Computed values

We ran GGA-PBE on Be2BO2N (space group P3m1, #156) and found that its K0 is 257 GPa. We ran r2SCAN+rVV10 on CaMgP2Se6 (space group R3, #146) and found that its crystal density is 3.92 g/cm³, its E_compound − E_competing phases is 28 meV per atom and its E_coh per atom is 3.60 eV/atom. We ran HSE on Tl2Cu2SiSe4 (space group C2) and found that its calculated minimum direct energy gap is 1.21 eV. When Al3CrO6 (space group R32, #155) is calculated with GGA-PBE, the largest site-resolved magnetic moment is 2.31 μB, the magnetisation μ0M is 0.00 T and the energy by which FM order is favored over the best competing order is -65 meV per magnetic atom. When Cs2AcBr5 (space group Pnma) is calculated with HSEsol, the calculated minimum direct energy gap is 5.64 eV, the calculated SOC-corrected band gap is 5.46 eV, the crystal density is 4.75 g/cm³ and the E_compound − E_competing phases is -30 meV per atom. When NdSmMg2Ag4 (space group P4/mmm) is calculated with GGA-PBE, the volume per atom is 22.6 Å³/atom. When Mn2OCl2 (space group I4/mmm, #139) is calculated with r2SCAN+U+rVV10, the calculated energy band gap is 3.00 eV. We ran r2SCAN+rVV10 on TlPrHgTe3 (space group Cmcm, #63) (remark: 4f moments left out) and found that its total magnetic moment per atom is 0.00 Bohr magnetons per atom.